First-principles data

| crystal | space group | case | theory | remark | result |
|---|---|---|---|---|---|
| CuGaSi2O6 | R3 | ε_biax = +1% in the (0001) plane | r2SCAN | doubtful | hole mass (harmonic mean over directions) 4.402 m_e |
| D022 NbPd3 | - | under 2 GPa | TPSS | - | density of states within about 0.2 eV of the Fermi level 0.468 states/eV per atom; mean Fermi velocity 4.575 10⁵ m/s |
| AuPd4 | I4/mmm | - | r2SCAN | - | density of states within about 0.2 eV of the Fermi level 1.618 states/eV per atom; shear modulus (Hill average) 39.78 GPa; Young's modulus (Hill average) 111.1 GPa; elastic constant C11 256.5 GPa; elastic constant C12 117.8 GPa; elastic constant C13 163.2 GPa |
| NaAgBaFeV2O8 | P3m1 | - | PBEsol | - | volume 13 Å³ per atom |